First-principles data

Q: What does DFT (PBEsol) give for the band of the antisymmetric deformation of CH3 bonded to three Ru (the higher in wavenumber of 2 such; one mode per cell) at the reacting site after the step AlMe3 → AlMe2* + Me* on Ru(0001), with a quarter layer of O in hcp hollows (2×2) (1.0 nm² surface cell) (remark: not checked against measurements; the product may have lower forms)?
A: The IR band intensity per simulation cell (electric field along the surface normal) is 0.1 km/mol.

Q: What does r2SCAN+rVV10 give for the band of the wag of NH2 bonded to N and Ru (mixed with the N-N stretch of NH2 bonded to N and Ru; skeletal bend at Ru bonded to two N and two O; one mode per cell) at the reacting site after the step O-Ru(EtCp)* + N2H4 → O-Ru(NHNH2)* + EtCpH (earlier: Ru(EtCp)(dmpd) binds at O-H and loses dmpd as Hdmpd; dmpd = 2,4-dimethylpentadienyl) on low-cristobalite SiO2(101) (single-silanol coverage: 4.9 nm⁻²) (1.6 nm² surface cell) (remark: not checked against measurements; the product may have lower forms)?
A: The IR band intensity per simulation cell (electric field along the surface normal) is 14 km/mol.